First-principles data

formula, symmetry, system, method, remark, result
CsCl-type CoSi, Pm-3m, spins alternating (111) planes, rVV10, -, volume per atom 10.8 A^3/atom
Ti3CrCN, Amm2, -, vdW-DF2, -, magnetic moment per atom 0.05 μB/atom
Ti2Cr6C4AsP3, Cm, -, PBEsol+DMFT, -, maximum PM-phase persistent d-shell moment 1.018 Bohr magnetons; instantaneous d-shell moment (maximum over sites) 2.143 Bohr magnetons; quasiparticle mass enhancement 1.974
Bi5As4S, Immm, -, PET-OMat-S (machine-learned potential), -, volume per atom 27.2 A^3/atom
Ru7Co, Fm-3m, -, optB86b-vdW, -, DOS near EF (about ±0.2 eV) 1.081 states/eV per atom
BaNiCl6, R-3m, P = 4 GPa, PET-OMAD-S (machine-learned potential), -, volume per atom 21.0 A^3/atom
D019 Fe3Ge, P63/mmc, up-down-up-down spin configuration, DFT-PBEsol, doubtful, DOS near EF (about ±0.4 eV) 1.353 states/eV per atom; relative energy ΔE (FM start = 0) 119.1 meV per Fe atom
CuNbO3, P21/c, (100)-plane biaxial strain: -0.8%, DFT-PBEsol, -, median photon energy hν for optical transitions 3.190 eV; strain energy Es 0.827 meV atom⁻¹; average of the two in-plane principal stresses (tension taken as positive) -1.363 GPa